Computed values

Crystal	Space group	Functional	Remark	Energy of mixing ΔE_mix (reference states: TiPtCu₂ and TiPtCo₂, both in space group P21/m) [meV/atom]
CuCoPtTi	P2₁/m	EAM (force field)	doubtful: the cell and its end members may not have kept one structure	-5.083